Simulation summary

Calculations on a (112̄0)-oriented surface of Sc₄Ag₂ZnGa (#166) (9.5 Å thick) with DFT (PBEsol) yield a calculated band gap of 0.00 eV.

With r2SCAN meta-GGA, we obtain for D022 TaNi₃ (#139) a calculated band gap of 0.00 eV.